With rSCAN, we obtain for a sheet of CrPI (two layers, turned 180°, P over a hollow) a DOS within ~0.2 eV of E_F of 0.489 states/eV per atom, a spin polarization P close to the Fermi level of 99.91 % and a largest on-site spin moment of 2.603 μ_B.

With rev-vdW-DF2, we obtain for an isolated sheet of TaS2 (bilayer, 180° twist, S on top of S) a DOS within ~0.2 eV of E_F of 0.756 states/eV per atom and an interlayer binding energy of the bilayer of 0.276 J/m².

With LDA, we obtain for an isolated sheet of FeI2 (bilayer, parallel stacking, I above subsurface I) a DOS within ~0.2 eV of E_F of 1.299 states/eV per atom, a spin polarization P close to the Fermi level of -95.30 % and a largest on-site spin moment of 3.377 μ_B.

With LDA, we obtain for an isolated sheet of SnSTe a DOS within ~0.2 eV of E_F of 0.395 states/eV per atom.

Calculations on an isolated sheet of TiSe2 (bilayer, parallel stacking, Se above subsurface Se) with LDA yield a DOS within ~0.2 eV of E_F of 0.294 states/eV per atom and an interlayer binding energy of the bilayer of 0.314 J/m².

With PBE+rVV10L, we obtain for an isolated sheet of HfSeTe (bilayer, parallel stacking, Te over Te) a DOS within ~0.2 eV of E_F of 0.221 states/eV per atom.

Calculations on a sheet of PbGeSe2Te (two layers, turned 180°, Se over Te) with r²SCAN+SOC yield a DOS within ~0.2 eV of E_F of 0.602 states/eV per atom.

With PBE+D3(BJ), we obtain for a sheet of VTeSe (two layers, parallel, Se over a hollow) (remark: doubtful) a DOS within ~0.2 eV of E_F of 0.366 states/eV per atom and a spin polarization P close to the Fermi level of -22.61 %.

With revPBE, we obtain for an isolated sheet of VSSe (bilayer, parallel stacking, Se over V) a DOS within ~0.2 eV of E_F of 0.487 states/eV per atom, a spin polarization P close to the Fermi level of -2.13 % and a largest on-site spin moment of 0.798 μ_B.

With LDA (VWN), we obtain for an isolated sheet of IrO2 a DOS within ~0.2 eV of E_F of 0.856 states/eV per atom.

With WC, we obtain for an isolated sheet of PtTe (bilayer, 180° twist, Te on top of Te) a DOS within ~0.2 eV of E_F of 0.472 states/eV per atom.

Calculations on a sheet of B2S2Te (two layers, turned 180°, S over S) with PBE+D3(BJ) yield a DOS within ~0.2 eV of E_F of 0.290 states/eV per atom and an interlayer binding energy of the bilayer of 0.310 J/m².